Simulation summary

(11-20)-oriented rhombohedral V2TiC2 surface in R-3m, d_slab = 8.8 Å
functional: PBEsol
work function: 3.6 eV

(001)-oriented tetragonal In4Ag surface in I4/m, d_slab = 7.3 Å
functional: r²SCAN
calculated E_gap: 0.0 eV

(100)-oriented tetragonal NiFeMn2 surface in I-4m2, d_slab = 5.2 Å
functional: SOGGA
remark: doubtful
DOS within ~0.2 eV of EF: 1.283 states/eV per atom
spin polarization near EF: 4.31 %
largest atomic spin magnetic moment: 3.214 μB

cubic RhMgSb in F-43m
functional: HSE06
DOS within ~0.2 eV of EF: 0.466 states/eV per atom
Fermi velocity averaged over the Fermi surface: 9.062 10⁵ m/s